FeNi2, (001) film, about 9 Å thick, with Co for the outermost Fe; DFT-HSE06; vacuum work function 4.28 eV
MoCa2O5 (No. 5), substitutional Sr impurity at the Ca site (Sr_Ca), 1 in 8; DFT-HSE06; calculated largest energy gap near the Fermi level 4.485 eV; calculated ε(lowest unoccupied) − ε(highest occupied) 4.485 eV
AlScGe (001) (No. 139), 13.7 Å film; WC (remark: doubtful: it includes the strain energy of another functional's geometry); γ_surf 0.97 J m-2
Sn3CuAg11Sb (No. 25), neutral Ag vacancy (V_Ag) (site 6 of 6), 32-atom cell, from the pure elements; BEEF-vdW (remark: doubtful: it includes the strain energy of another functional's geometry); energy of formation 0.22 eV